{"compound": "Ge₂N₂O", "space_group": "I4/mmm", "method": "DFT-PBEsol", "remark": "doubtful: the cell is unstable against strain in DFT", "c11 [GPa]": 182.0, "c12 [GPa]": 250.6, "c13 [GPa]": 65.14, "c33 [GPa]": 368.3, "c44 [GPa]": 44.30}